Q: What does HSE06 (relaxed in HSE06) give for the fluorine-on-oxygen substitutional defect in InGaZnO4 (amorphous) (oxygen position formerly bound to one zinc (1.96 Å) and two indium atoms (2.03, 2.08 Å)) (remark: a learned potential made the glass; not checked against measurements; one site in one model)?
A: The reaction energy of filling the O vacancy (negative if favourable) (from ½F2, charge 0 when empty and +1 when filled, Fermi level at the conduction band minimum) is -3.70 eV and the reaction energy of filling the O vacancy (negative if favourable) (from ½F2, charge +2 when empty and +1 when filled, Fermi level at the conduction band minimum) is -3.88 eV.

Task: estimate the DD-PBE0 result for O-site N in amorphous Ga-Zn mixed oxide ([Ga]:[Zn] = 1:5) (O site, d(O–Zn) = 1.93, 1.95, 1.95, 2.02 Å in the pristine structure) (remark: a learned potential made the glass; not checked against measurements, and a related check on crystals missed; one site in one model).
Answer: reaction energy of filling the O vacancy (negative if favourable) (from ½N2, charge 0 when empty and -1 when filled, Fermi level at the conduction band minimum) -0.64 eV and reaction energy of filling the O vacancy (negative if favourable) (from ½N2, charge +2 when empty and -1 when filled, Fermi level at the conduction band minimum) -3.61 eV